{"compound": "initially bare monoclinic HfO2(-111), then modified (O replaced by 2 F: 1.5 per nm²)", "system": "recoil ejection of HfF from the surface, kick along the outward normal to the group HfF as a whole with ligands that it shared with its neighbours, which has 6 Hf-O and 1 F-Hf bonds to the surface and whose Hf lies 1.93 Å below the highest atom, 1.31 nm² cell at 0 K", "method": "r2SCAN meta-GGA", "average Bader charge on the bonded O neighbours prior to recoil [e]": -1.30}
{"compound": "fluorinated α-Al2O3(0001) with 15.3 bridging F per nm²", "system": "recoil ejection of AlF3 from the surface, outward normal recoil on the AlF3 moiety as a whole, bridging ligands shared with neighbours included, surface coordination 3 Al-O/3 F-Al, Al 0.84 Å down from the highest atom, 1.37 nm² surface cell, 0 K", "method": "r2SCAN meta-GGA", "average Bader charge on the bonded O neighbours prior to recoil [e]": -1.66}